- half-Heusler PtMgSb, wavelength: 633, thickness: 10: PBEsol, from the optical spectrum intraband plasma frequency 6.13 eV
- Cr2O7P [P21]: r2SCAN+U shear modulus of elasticity 34 GPa, elastic modulus (E) 83 GPa